[r²SCAN] Sc₂V₃O₈ (space group C2/m): formation energy = -3.12 eV/atom
[r²SCAN+rVV10] cesium pentafluorotellurate(IV) (space group Pnma), (110)-oriented surface: surface energy = 0.22 J/m2
[r²SCAN] Rh₂TaGa(112) surface (space group I4/mmm): adsorption energy of F by r2SCAN = -1.959 eV
[r²SCAN] TiPtSi (space group Pnma), interstitial P: binding energy of one added P atom = -3.14 eV, volume that one added P atom takes up = 18.6 Å³, change of the cell's net moment with one P atom added = 0.00 μB
[r²SCAN] defect chalcopyrite cadmium thioaluminate, neutral vacancy on the Cd sublattice: change of the net moment by a vacancy = 2 μB
[r²SCAN] Zn16Se15Br (space group Cm), (010) surface: surface energy = 0.17 J/m2
[r²SCAN+rVV10] Ca₃PbTe₄ (space group Cmmm): magnetic moment = 0.00 μB/atom
[r²SCAN] YSc₃O₆ (space group Ibca): shear modulus = 79 GPa, Young's modulus = 206 GPa
[r²SCAN] Mg₂Ir₅GeB₂ (space group P4/mbm), interstitial H atom: binding energy of one added H atom = -0.61 eV, volume that one added H atom takes up = 3.1 Å³, change of the cell's net moment with one H atom added = 0.00 μB
[HSE06] La₂TlIn (space group P4/mmm): theoretical band gap = 0.00 eV
[r²SCAN] niobium-germanium(130) surface (space group P4₂/n): surface energy = 2.20 J/m2
[r²SCAN+rVV10, without spin-orbit coupling, averaged at 300 K, over all directions] CaMn₂Bi₂ (space group P2₁/m): mean hole mass = 0.51 mₑ
[HSE06] lanthanum copper oxysulfide (space group P4/nmm): magnetic moment = 0.00 μB/atom
[HSE06] Pr₂Ti₂O₅S₂ (space group I4/mmm): formation energy = -3.03 eV/atom
[r²SCAN+U+rVV10] Rb₂V₃O₈ (space group P4bm): volume = 16.6 Å³/atom
[GGA-PBEsol] Y₁₆Hf₁₅AsO₅₆ (space group R3̄m) (remark: the magnetic order is undecided): magnetic moment = 0.01 μB/atom